Compound; Symmetry; System; Theory; Result
ZrNiGa(101̄0) surface; P6̄2m; 17.7 Å film; DFT-r2SCAN; electronic DOS in a window of about ±0.2 eV centered on the Fermi energy 0.520 states/eV per atom
Sc₄InGaN₂; P6̄m2; -; DFT-PBEsol; "electronic DOS in a window of about ±0.2 eV centered on the Fermi energy 0.524 states/eV per atom; Hill-averaged shear modulus GH 76.50 GPa; E_VRH 187.1 GPa; elastic modulus C11 223.4 GPa; elastic modulus C12 64.51 GPa; elastic modulus C13 54.36 GPa"
MgSc₅Ni₄; P4/mmm; -; DFT (LDA); electronic DOS in a window of about ±0.2 eV centered on the Fermi energy 0.768 states/eV per atom
NiSeS; R3̄m; 2D sheet, 1 layer; rVV10; electronic DOS in a window of about ±0.2 eV centered on the Fermi energy 0.483 states/eV per atom
Co₃Pt₃Ni₂(100) surface; Immm; 9.1 Å film; DFT-r2SCAN; "electronic DOS in a window of about ±0.2 eV centered on the Fermi energy 0.865 states/eV per atom; spin polarization ratio near the Fermi energy -71.06 %; largest on-site spin moment 2.183 μ_B"
plutonium ditelluride(100) surface; P4/nmm; 10.9 Å film; DFT-HSE06; "electronic DOS in a window of about ±0.2 eV centered on the Fermi energy 0.252 states/eV per atom; spin polarization ratio near the Fermi energy 49.73 %; largest on-site spin moment 4.873 μ_B"
Ca₂AlF₈; -; (100) slab, about 13 Å thick (on the ordered crystal's own axes), with Sr for the outermost Ca; SG4; electronic DOS in a window of about ±0.2 eV centered on the Fermi energy 1.021 states/eV per atom
CoCu2Al; R3m; (11-20) surface, 3.9 Å film; DFT-PBEsol; "electronic DOS in a window of about ±0.2 eV centered on the Fermi energy 0.829 states/eV per atom; spin polarization ratio near the Fermi energy -31.12 %; largest on-site spin moment 1.578 μ_B"